Calculated properties

Formula; Theory; Remark; Result
amorphous indium tin zinc oxide with In:Sn:Zn = 1:1:1; r²SCAN; "a learned potential made the glass; not checked against measurements"; "mean electron effective mass 0.209 m_e; electronic dielectric constant 4.37; density 6.49 g/cm³"
amorphous In-Zn oxide (In:Zn = 1:2); r²SCAN; "a learned potential made the glass; not checked against measurements"; mean electron effective mass 0.193 m_e
amorphous In-Ga-Zn oxide (In:Ga:Zn = 5:1:3); r²SCAN; "a learned potential made the glass; not checked against measurements"; mean electron effective mass 0.205 m_e
amorphous In-Zn oxide (In:Zn = 1:1); HSE; "a learned potential made the glass; not checked against measurements"; mean electron effective mass 0.228 m_e
amorphous In-Hf oxide (In:Hf = 5:1); HSE; "a learned potential made the glass; not checked against measurements"; mean electron effective mass 0.264 m_e
amorphous oxide of indium and antimony, metal atomic ratio 5:1; TASK; "a learned potential made the glass; not checked against measurements"; mean electron effective mass 0.249 m_e
amorphous InGaZnO4 of low density (5.24 g/cm³); TASK; "a learned potential made the glass; not checked against measurements"; mean electron effective mass 0.339 m_e
amorphous In-Ga-Zn oxide (In:Ga:Zn = 2:3:1); HSE; "a learned potential made the glass; not checked against measurements"; mean electron effective mass 0.268 m_e
amorphous indium gallium zinc oxide with In:Ga:Zn = 1:4:1; HSE; "a learned potential made the glass; not checked against measurements"; mean electron effective mass 0.285 m_e
amorphous Ga-Zn oxide (Ga:Zn = 1:1); TASK; "a learned potential made the glass; not checked against measurements"; mean electron effective mass 0.326 m_e
amorphous In-Ga-Sn-Zn oxide (In:Ga:Sn:Zn = 2:1:1:2); HSE; "a learned potential made the glass; not checked against measurements"; mean electron effective mass 0.237 m_e
amorphous indium gallium zinc oxide with In:Ga:Zn = 1:1:4; HSE; "a learned potential made the glass; not checked against measurements"; mean electron effective mass 0.258 m_e
amorphous oxide of gallium and zinc, metal atomic ratio 2:1; TASK; "a learned potential made the glass; not checked against measurements"; mean electron effective mass 0.337 m_e
amorphous aluminum tin zinc oxide with Al:Sn:Zn = 1:2:4; TASK; "a learned potential made the glass; not checked against measurements"; mean electron effective mass 0.332 m_e
amorphous indium silicon zinc oxide with In:Si:Zn = 3:1:2; HSE; "a learned potential made the glass; not checked against measurements"; mean electron effective mass 0.284 m_e
amorphous oxide of tin and zinc, metal atomic ratio 2:1; TASK; "a learned potential made the glass; not checked against measurements"; mean electron effective mass 0.273 m_e